- Ga3Al3AsSb5 (space group P1, No. 1), neutral As(Ga) center (next to 1 As and 3 Sb), 24-atom cell, from the pure elements: r²SCAN+D3(BJ)-ATM (remark: doubtful) formation energy 1.7 eV
- CuCrS2 (space group R3m, No. 160), neutral v(Cu) center, 28-atom cell, from the pure elements: PET-OMat-S (machine-learned potential) formation energy 0.0 eV
- 4H-SiC (space group P63mc), neutral C vacancy (site 1 of 2), 32-atom cell, C-rich: PET-MAD-S 1.6 (machine-learned potential) formation energy 4.5 eV
- stannite Cu2HgSnSe4 (space group I-42m), neutral Se vacancy, 32-atom cell, from the pure elements: PW91 (remark: doubtful: it includes the strain energy of another functional's geometry) formation energy 1.2 eV
- Li2S (space group Immm, No. 71), neutral v(Li) center, under +3.6% of biaxial strain in the (110) plane, 24-atom cell, Li-rich: PBE formation energy 3.3 eV
- ordered Si0.75Ge0.25O2 (space group Cmmm, No. 65), neutral Ge(Si) center (site 1 of 2), 24-atom cell, from the pure elements: PBE formation energy 3.2 eV
- sphalerite ZnSe, neutral v(Zn) center, 32-atom cell, Se-rich: PET-OMat-S (machine-learned potential) formation energy 1.8 eV
- TaWS4 (space group P-6m2), neutral S vacancy (next to 3 Ta), 24-atom cell, from the pure elements: MACE-MPA-0 (machine-learned potential) (remark: doubtful: it includes the strain energy of another functional's geometry) formation energy 2.2 eV
- LiGaSiO4 (space group C2/m, No. 12), neutral H(i) center, 28-atom cell, from the pure elements: PBEsol formation energy 2.3 eV
- HfTe2, neutral v(Te) center in a sheet, 36-atom cell, Te-rich: PBEsol formation energy 2.3 eV
- PbSi2C3 (space group P6_3mc, No. 186), neutral v(C) center (next to 4 Si), 36-atom cell, from the pure elements: TPSS (remark: doubtful: it includes the strain energy of another functional's geometry) formation energy 3.5 eV
- ZrTiS2Se2 (space group P-3m1, No. 164), neutral S(Se) center, 24-atom cell, from the pure elements: PET-OMat-S (machine-learned potential) (remark: doubtful: it includes the strain energy of another functional's geometry) formation energy -0.3 eV
- VCoNiSi3 (space group R3m, No. 160), neutral Si(Co) center (next to 7 Si and 1 V), 36-atom cell, from the pure elements: PBEsol formation energy 2.5 eV
- ordered Mg0.5Zn0.5O (space group P3m1, No. 156), neutral v(Zn) center, under +1.5% of biaxial strain in the (0001) plane, 36-atom cell, from the pure elements: SevenNet-l3i5 (machine-learned potential) formation energy 5.5 eV
- ScInN2 (space group P2/m), neutral Sc-on-In antisite (site 2 of 2), 24-atom cell, from the pure elements: r2SCAN (remark: doubtful: it includes the strain energy of another functional's geometry) formation energy -4.5 eV
- Ti6BSi2 (space group P-62m), neutral Ti vacancy (11-fold site), 27-atom cell, from the pure elements: SevenNet-0 (machine-learned potential) formation energy 2.7 eV
- SrIrP (space group P2_13, No. 198), neutral v(P) center, 24-atom cell, from the pure elements: r²SCAN+rVV10 (remark: doubtful: it includes the strain energy of another functional's geometry) formation energy 4.7 eV
- HfZr2CN2 (space group P3m1, No. 156), neutral v(Hf) center, 24-atom cell, from the pure elements: r2SCAN (remark: doubtful) formation energy 5.1 eV
- zinc-blende ZnS (space group F-43m), neutral Zn interstitial, 32-atom cell, Zn-rich: SevenNet-l3i5 (machine-learned potential) formation energy 2.5 eV
- Ti2Ge2SeS (space group P4mm), neutral Ge-on-Ti antisite (next to 4 Ge, 1 S and 4 Se), 24-atom cell, from the pure elements: PBE (remark: doubtful: it includes the strain energy of another functional's geometry) formation energy 3.9 eV
- alpha-WSi2, neutral C(i) center, 27-atom cell, W-rich: PBE (remark: doubtful: it includes the strain energy of another functional's geometry) formation energy 4.9 eV
- GeSiO4 (space group C2221), neutral O vacancy (site 2 of 2), 24-atom cell, from the pure elements: PBE+D3(BJ) formation energy 3.8 eV
- LaAgO2 (space group P6_3/mmc, No. 194), neutral La(Ag) center, 32-atom cell, from the pure elements: MACE-MPA-0 (machine-learned potential) formation energy -2.8 eV
- ZrNbN2 (space group P-6m2), neutral Zr vacancy, 36-atom cell, from the pure elements: PET-OMAD-S (machine-learned potential) formation energy 2.9 eV